| crystal | space group | case | theory | result |
|---|---|---|---|---|
| RhPt₂ | No. 71 | - | r²SCAN | magnetic moment per atom 0.68 μ_B/atom |
| SrNi₂Sn | No. 194 | 119Sn Mössbauer spectrum | r²SCAN | isomer shift at Sn nuclei (CaSnO₃ or SnO₂ standard) 1.54 mm/s; QS(Sn) -1.79 mm/s; V_zz(Sn) 21.7 ×10²¹ V/m²; quadrupole asymmetry parameter for tin 0.00 |
| La₂Ag₄GaAl₃ | No. 115 | - | r²SCAN | imaginary part of the dielectric constant due to interband transitions at 3 eV 6.8; imaginary part of the dielectric constant due to interband transitions at 5 eV 8.3 |
| La₂Fe₂Ga | No. 71 | - | r²SCAN | E_f -0.08 eV per atom |
| cubic Laves phase DyMn₂ | - | - | r²SCAN | avg. Bader vol. (Dy) 18.7 Å³; avg. Bader vol. (Mn) 20.5 Å³ |
| Sr₂InUS₆ | No. 146 | - | r2SCAN+rVV10 | energy above hull (E_hull) 51 meV per atom; crystal binding energy relative to isolated atoms 4.81 eV per atom; theoretical density 4.70 g/cm^3; E_form (SOC) -1.716 eV per atom |
| MoFe₄Pt₅ | No. 123 | - | r²SCAN | DOS at E_F 0.58 per eV per atom |
| NiPd₃ | No. 123 | - | r²SCAN | minimum Ni–Pd interatomic distance 2.57 Å; shortest Pd–Pd bond length 2.75 Å |
| LaMg2Au2Sn2 | R-3m | - | r²SCAN | avg. Bader vol. (La) 24.9 Å³; avg. Bader vol. (Mg) 6.4 Å³; avg. Bader vol. (Au) 30.9 Å³; avg. Bader vol. (Sn) 30.2 Å³ |
| Zr₂FeNiSb₂ | No. 160 | - | r²SCAN | 5s orbital population per Sb atom (occupied states) 1.5; occupied Sb 5s band center relative to the valence band maximum -10.14 eV; 5p orbital population per Sb atom (occupied states) 3.7; occupied Sb 5p band center relative to the valence band maximum -3.59 eV |
| C8H12N2O4S2Zn | P21 | - | r2SCAN+rVV10 | avg. Bader vol. (N) 10.5 Å³; avg. Bader vol. (H) 5.3 Å³; avg. Bader vol. (Zn) 10.2 Å³; avg. Bader vol. (C) 7.1 Å³; avg. Bader vol. (O) 16.4 Å³; avg. Bader vol. (S) 27.6 Å³ |
| UNiAl | No. 189 | - | r²SCAN | avg. Bader vol. (U) 21.2 Å³; avg. Bader vol. (Ni) 19.7 Å³; avg. Bader vol. (Al) 11.9 Å³ |
| Gd₂Fe₂I | No. 194 | - | r²SCAN | 400–700 nm absorption cross section per volume of a sphere in water in the small-particle limit 13 μm²/μm³; 700–1350 nm absorption cross section per volume of a sphere in water in the small-particle limit 5.7 μm²/μm³ |
| Sc₄Ga₃Sn | No. 44 | - | r²SCAN | shear modulus μ 49.6 GPa; E 124 GPa; transverse contraction ratio 0.25; theoretical density 5.04 g/cm^3; bulk modulus −V(∂P/∂V) 81.0 GPa; universal anisotropic index 0.57 |
| La₂RuIr₃ | No. 194 | - | r²SCAN | reflectivity at 450 nm 58 %; reflectivity at 550 nm 60 %; reflectivity at 633 nm 63 %; reflectivity at 650 nm 63 % |
| Cs₃K₂TlF₆ | No. 12 | - | r²SCAN | V/N 23.2 A^3/atom |
| Y₃Rh₂B₂N₃ | No. 139 | - | r²SCAN | shear modulus μ 100 GPa; E 257 GPa; transverse contraction ratio 0.28; theoretical density 6.78 g/cm^3; bulk modulus −V(∂P/∂V) 191 GPa; universal anisotropic index 0.19 |
| LaRh₂GaGe | No. 107 | - | r²SCAN | avg. Bader charge (La) 1.60 e; avg. Bader charge (Rh) -0.74 e; avg. Bader charge (Ga) 0.07 e; avg. Bader charge (Ge) -0.20 e |
| Sc4RuPt2 | R-3m | - | r²SCAN | shear modulus μ 52.4 GPa; E 138 GPa; transverse contraction ratio 0.31; theoretical density 8.34 g/cm^3; bulk modulus −V(∂P/∂V) 122 GPa; universal anisotropic index 0.50 |
| Ba₂Nd₂Cu₂Ti₂O₁₁ | No. 123 | - | r²SCAN | mean combined spin moment of each Cu atom and the polarization it induces 0.63 Bohr magnetons |
| C24H22I6S6 | P-1 | - | r2SCAN+rVV10 | energy above hull (E_hull) 130 meV per atom; crystal binding energy relative to isolated atoms 4.54 eV per atom; theoretical density 2.42 g/cm^3; E_form (SOC) 0.009 eV per atom |
| LiCSO₃F₃ | No. 14 | - | r2SCAN+rVV10 | effective hole mass for density of states calculations 19 m_e; hole effective density of states (Nv) at 300 K 2e+21 per cm³; energy spacing of the two uppermost valence bands 0.00 eV |
| AgF2 | I4/mcm | - | r²SCAN | avg. Bader vol. (Ag) 15.4 Å³; avg. Bader vol. (F) 12.9 Å³ |
| CaMgPb | No. 62 | - | r²SCAN | minimum Mg–Pb interatomic distance 2.95 Å; minimum Ca–Pb interatomic distance 3.28 Å |